Computed values

We ran DFT (PBE) on a L10 AuAg(101) slab (P4/mmm) (7.2 Å film) and found that its work function Φ is 4.7 eV.